First-principles data

r2SCAN predicts that the B_Al defect (site 6 of 6) in Al6PAsSb4 [P1] (1 out of 24) has an energy of substitution of 2.5 eV.
B1WC gives ordered Cd0.5Hg0.5S0.25Se0.75 [Amm2] a calculated E_gap of 0.7 eV.
PBEsol predicts that the V_S^{0} defect (site 2 of 2) in BaCu2GeS4 [P3_121] (24-atom cell, μ_i = μ_i(pure element)) has a formation energy E_f of 2.0 eV.
HSE06 predicts that the V_Nb^{0} defect (next to 8 Nb) in Nb3Mo [Fm-3m] (32-atom simulation cell) has a density of states within about 0.4 eV of the Fermi energy of 0.893 states/eV per atom.
r2SCAN+D3(BJ) predicts that the Ga_Ge defect in Y2GeMoO8 [I-4] (1 out of 4) has a net spin magnetic moment per cell of 1 Bohr magnetons and a largest local magnetic moment (spin contribution) of 0.165 Bohr magnetons.
optB88-vdW predicts that Si3GeSn2 [P3m1] has a density of states within about 0.4 eV of the Fermi energy of 0.188 states/eV per atom.
PBEsol predicts that the V_Ni^{0} defect in NbCoNiAl [F-43m] (32-atom simulation cell) has an average outward breathing displacement of the defect's nearest neighbours of -0.064 Å and a largest atomic shift in the host crystal of 0.140 Å.
r2SCAN+D3(BJ) gives VSn2PtS8 [Cm] an E_form of -0.7 eV/atom.
MS1 gives a (100) film of CrRh3 (about 8 Å thick) a calculated E_gap of 0.0 eV.
BEEF-vdW gives WC-type tantalum(III) nitride a density of states within about 0.4 eV of the Fermi energy of 0.054 states/eV per atom.
LDA predicts that the S_Se defect (site 1 of 2) in Tl2Hg3Se4 [C2/c] (1 out of 16) (remark: doubtful: it includes the strain energy of another functional's geometry) has an energy of substitution of -0.2 eV.
r2SCAN predicts that the Ru_Hf^{0} defect (13-fold site) in Hf6RuIn2 [P-62m] (27-atom simulation cell) has an average outward breathing displacement of the defect's nearest neighbours of -0.035 Å and a largest atomic shift in the host crystal of 0.179 Å.
PBEsol gives Cu3Ag6Pd3Sn4 [Cm] a calculated E_gap of 0.0 eV.
PET-OMat-S (machine-learned potential) gives ordered Cs0.5K0.5ScTe2 [C2/m] a G_Hill of 16.56 GPa, a VRH Young's modulus of 41.69 GPa, a highest phonon frequency at q = 0 for the cell used in the calculation of 232.1 1/cm, an excess enthalpy over a mechanical mixture of P63/mmc CsScTe2 and P63/mmc KScTe2 of 9.129 meV/atom, a polycrystalline Poisson's ratio ν (Hill average) of 0.259 and a longitudinal wave velocity of the polycrystalline aggregate of 3.334 km/s.
rVV10 gives a sheet of CrGaSe3 [P21/m] (1 layer) a hole eff. mass (directional harmonic avg.) of 0.610 m0 and a largest local magnetic moment (spin contribution) of 2.930 Bohr magnetons.
PBEsol gives SrCaPtAl [R3m] a density of states within about 0.4 eV of the Fermi energy of 0.777 states/eV per atom.
rMS-RPBEl predicts that GdBiSO2 [Cm] has a largest local magnetic moment (spin contribution) of 6.807 Bohr magnetons.
r2SCAN gives the (100) surface of GdCuOSe [P4/nmm] (7.8 Å film) an ionization potential (IP) of 3.7 eV.
rVV10 gives a freestanding sheet of germanous oxide (GeO) [Pmn2_1] (4 monolayers) an ionization potential (IP) of 5.1 eV.
r2SCAN gives the (11-20) surface of HfAuAl [P-6m2] (11.0 Å film) an electron work function of 4.6 eV.
PBEsol predicts that the V_Al^{0} defect (next to 1 N) in Al3N2As [P6_3mc] (48-atom simulation cell) has a density of states within about 0.4 eV of the Fermi energy of 0.093 states/eV per atom.
r2SCAN predicts that the Mn_Cu defect (5-fold site) in Sr2AgCu3P4 [C222] (1 out of 9) has a density of states within about 0.4 eV of the Fermi energy of 0.316 states/eV per atom.
PBEsol gives a (001)-oriented slab of Pd2Au4In3 (ca. 8 Å thick, in the ordered crystal's own setting) an electron work function of 4.7 eV.
PBEsol predicts that MgZr2Sn [I4/mmm] has a cell volume per atom of 21 Å³/atom.